Calculations on the reaction Ru(tmm)(CO)3 → Ru(tmm)(CO)2* + CO (Ru(tmm)(CO)3 = tricarbonyl(trimethylenemethane)ruthenium) at a full inhibitor layer of acetic acid (bound by AcOH + NH2* → C2H3O2* + NH3; 4.3 per nm²), less one molecule per cell, on amorphous Si3N4 with 4.3×10¹⁴ cm⁻² NH2 and 4.3×10¹⁴ cm⁻² NH (simulation cell cross-section 1.16 nm²) with r2SCAN+rVV10 (remark: one patch of a glass that a learned potential made; the slab has a lower form) yield a Bader charge of the reacting N atom at the transition state of -1.93 e, a Bader charge of the reacting Ru atom at the transition state of 0.86 e and a Bader charge of the reacting C atom at the transition state of 1.11 e.